Calculated properties

PET-MAD-S 1.6 (machine-learned potential) gives Ru7Pt [Fmm2] (remark: without LO-TO splitting) a maximum zone-center phonon frequency (no LO-TO splitting) of 242 cm⁻¹.

GGA-PBEsol gives HfFe5 [F-43m] (remark: without LO-TO splitting) a maximum zone-center phonon frequency (no LO-TO splitting) of 424 cm⁻¹.

GGA-PBEsol gives Ba2AlSiP [P21/m] (remark: without LO-TO splitting) a maximum zone-center phonon frequency (no LO-TO splitting) of 451 cm⁻¹.

r²SCAN predicts that Fe9Co2Ni [P4/mmm] (remark: without LO-TO splitting) has a maximum zone-center phonon frequency (no LO-TO splitting) of 319 cm⁻¹.

PET-MAD-S 1.6 (machine-learned potential) gives ordered Ta0.5Nb0.5C [P-3m1] (remark: without LO-TO splitting) a maximum zone-center phonon frequency (no LO-TO splitting) of 708 cm⁻¹.

SevenNet-0+D3(BJ) (machine-learned potential) predicts that CsZnCoH6 [P312] (remark: without LO-TO splitting) has a maximum zone-center phonon frequency (no LO-TO splitting) of 1728 cm⁻¹.

HSE gives Nb3Mo2Cu [P4/mmm] (remark: without LO-TO splitting) a maximum zone-center phonon frequency (no LO-TO splitting) of 252 cm⁻¹.

r²SCAN gives KO2I [C2/c] (remark: without LO-TO splitting) a maximum zone-center phonon frequency (no LO-TO splitting) of 703 cm⁻¹.